Simulation summary

According to r²SCAN+rVV10//rev-vdW-DF2, dissociation of adsorbed BHOC(CF₃)(CHC(CF₃)(O)) into adsorbed BOC(CF₃)(CHC(CF₃)(O)) and an adsorbed H atom on the (111) surface of Cu (remark: the same calculation in rev-vdW-DF2 missed its lab check) has a forward activation barrier from the adsorbed reactant of 0.79 eV. According to r²SCAN+rVV10//rev-vdW-DF2, the reaction MoCp(CO)2(NO)* → Mo(CO)2(NO)* + (Cp)* on Mo(110) precovered with 11.4 H per nm² (1.75 nm² cell) (remark: the same calculation in rev-vdW-DF2 missed its lab check on clean surfaces' barriers; an adsorbed state may be short-lived; DFT didn't follow the whole path) has a forward activation barrier from the adsorbed reactant of 4.64 eV. At the optB88-vdW//rev-vdW-DF2 level, splitting of chemisorbed CH₂NH into adsorbed CHNH and a hydrogen adatom on Al-terminated Al₃Ta(110) (remark: the same calculation in rev-vdW-DF2 missed its lab check) shows a forward activation barrier from the adsorbed reactant of 1.03 eV and a transition-state energy referenced to the vapor-phase reactant of -0.55 eV. According to RPBE//rev-vdW-DF2, oxygen loss from adsorbed HCO (HCO* → CH* + O*) on the Mo/Si-terminated (110) slab of tetragonal MoSi₂ has a forward activation barrier from the adsorbed reactant of 0.48 eV. According to r²SCAN+rVV10//rev-vdW-DF2, the reaction Ir(C2H4)2(acac)* → Ir(C2H4)(acac)* + C2H4* on Ir(211) (acac: acetylacetonate) (remark: the same calculation in rev-vdW-DF2 missed its lab check; it probably has a faster way to split; DFT didn't follow the whole path) has a forward activation barrier from the adsorbed reactant of 0.33 eV and a transition-state energy referenced to the vapor-phase reactant of -3.59 eV. According to optB88-vdW//rev-vdW-DF2, the reaction Mo((CH3)3CN)N* → MoN* + (CH3)3CN* on Mo/N-terminated β-Mo2N(001) (remark: the same calculation in rev-vdW-DF2 missed its lab check; the program warned about an electronic state) has a forward activation barrier from the adsorbed reactant of 0.94 eV. According to rev-vdW-DF2, the H-transfer step from adsorbed CH₂C(O)O to the Ru(10-11) surface, CH₂C(O)O* → CHC(O)O* + H* (remark: this method missed its lab check) has a forward activation barrier from the adsorbed reactant of 0.72 eV. At the r²SCAN+rVV10//rev-vdW-DF2 level, the H-transfer step from adsorbed NHNH to the Pt(111) surface, NHNH* → NHN* + H* (remark: the same calculation in rev-vdW-DF2 missed its lab check) shows a forward activation barrier from the adsorbed reactant of 0.79 eV and a transition-state energy referenced to the vapor-phase reactant of -1.19 eV.